Computed values

Au₃Cu₄Si (No. 123) | PET-OMat-S (machine-learned potential) | volume per atom: 14.4 Å3/atom
Ti₃NbCo₄ (No. 166) | GGA-PBEsol | calculated band gap: 0.00 eV
In5B2P5As2 (Imm2) | GGA-PBEsol | ΔH_f: 0.07 eV atom⁻¹
PdRu6Sn4 (P3m1), at 3 GPa | r²SCAN | electronic DOS in a window of about ±0.4 eV centered on the Fermi energy: 0.698 states/eV per atom | spin polarization P close to the Fermi level: -10.61 % | maximum spin magnetic moment on a single atom: 1.495 Bohr magnetons
BaSr₂O₃ (No. 12) | MACE-MPA-0 (machine-learned potential) | modulus of rigidity (Hill average): 47.60 GPa | E_Hill: 118.6 GPa | maximum phonon frequency at Γ (simulation cell): 388.7 cm^-1 | E − E(Immm ordering): -1.473 meV/atom | ν_VRH: 0.246 | speed of sound (longitudinal, polycrystalline): 5.181 km s⁻¹
PtNiCu₃Al₅ (No. 8) | MS-PBEl (remark: doubtful: it includes the strain energy of another functional's geometry) | ΔH_f: -0.51 eV atom⁻¹
NiAuAl₄ (No. 156) | r²SCAN | optical reflectivity at a wavelength of 589 nm: 70.29 % | refractive index n (λ = 589 nm): 2.614 | k (589 nm): 4.705 | refractive index n (λ = 193 nm): 0.722 | k (193 nm): 2.132
Zn₂InSb₂ (No. 139), (110) in-plane biaxial strain of +2.4% | HSE | calculated band gap: 0.00 eV
Mg2Mn2RuAu (P6222) | GGA-PBE | net spin moment: 0.00 μ_B/atom
YAuSnS3 (Cmcm) | r²SCAN | volume per atom: 24.4 Å3/atom
CI2Se4 (Pna21) | rVV10 (remark: doubtful: it relaxed to a cell whose proportions differ from the given one's by over 8%) | average electron effective mass: 0.44 m0
Ga₂Al₅As₄Sb₃ (No. 160) | GGA-PBEsol | volume per atom: 25.5 Å3/atom